Calculated properties

Task: estimate the MGGAC result for Ba4As2HBr (R-3m).
Answer: mean electron effective mass 0.64 electron masses

Task: estimate the HSE06 result for NaSnGaF6 (sodium tin gallium fluoride) (P312).
Answer: mean electron effective mass 0.65 electron masses

Task: estimate the r2SCAN result for AgMg2GaS4 (I-42m).
Answer: mean electron effective mass 0.24 electron masses

Task: estimate the PBEsol+D3(BJ) result for Cs2Li2SnO4 (cesium lithium tin oxide) (C2/m).
Answer: mean electron effective mass 0.45 electron masses

Task: estimate the HSE06 result for MgPb2S3 (Immm).
Answer: mean electron effective mass 0.26 electron masses

Task: estimate the HSE06 result for CsAgC2 (cesium silver carbide) (P4/mmm).
Answer: mean electron effective mass 0.48 electron masses

Task: estimate the r2SCAN result for Zn2HgSeTe2 (Imm2).
Answer: mean electron effective mass 0.07 electron masses

Task: estimate the r2SCAN result for NaAlS2 (R-3m).
Answer: mean electron effective mass 0.28 electron masses